BaMgC2N4 (space group P2/m) | DFT-HSE06 (remark: doubtful: the cell and its end members may not have kept one structure) | MgCN2–BaCN2 mixing energy (R-3m endmembers as reference): 109.6 meV per atom
Ba3MgC4N8 (space group R-3m) | WC (remark: doubtful: it includes the strain energy of another functional's geometry) | MgCN2–BaCN2 mixing energy (R-3m endmembers as reference): 73.98 meV per atom